Calculated properties

Sn$_{2}$Ge$_{9}$Pb in #156 / SevenNet-0 (machine-learned potential) / formation energy 0.08 eV per atom
Cd$_{2}$Mg$_{2}$STe$_{3}$ in #38 / r2SCAN / formation energy -0.88 eV per atom
KGaSe$_{3}$ in #36 / HSE06 / formation energy -0.61 eV per atom
ScTiN in P3m1 / PBEsol / formation energy -1.34 eV per atom
Hf$_{6}$Mo$_{3}$TlIn$_{2}$ in #65 / PBEsol / formation energy -0.20 eV per atom
Rb$_{2}$CaCl$_{2}$Br$_{2}$ in #139 / r2SCAN+rVV10 / formation energy -2.43 eV per atom
SrScAlTeSe$_{3}$ in #39 / r2SCAN+D3(BJ)-ATM+SOC (remark: doubtful: it includes the strain energy of another functional's geometry) / formation energy -1.58 eV per atom
BaSr3Ca2O6 in C2/m / SevenNet-l3i5+D3(BJ) (machine-learned potential) / formation energy -2.85 eV per atom
IrRhPt$_{10}$ in #12 / r2SCAN-L / formation energy 0.02 eV per atom
KLiSe in #62 / r2SCAN+rVV10 / formation energy -1.37 eV per atom
LiGaSiSe$_{4}$ in #82 / r2SCAN / formation energy -0.83 eV per atom
BaCaHgSb$_{2}$ in #36 / LDA (remark: doubtful: it includes the strain energy of another functional's geometry) / formation energy -0.88 eV per atom
Ga$_{2}$BiSbO$_{8}$ in #65 / PBEsol / formation energy -1.46 eV per atom
RhAl3 in P63/mmc / PBEsol / formation energy -0.64 eV per atom
LiAgAsCl$_{6}$ in #5 / optB88-vdW / formation energy -1.01 eV per atom
Sr$_{2}$AuCoSi$_{2}$ in #115 / AM05 (remark: not the ground state; doubtful: it includes the strain energy of another functional's geometry) / formation energy -0.37 eV per atom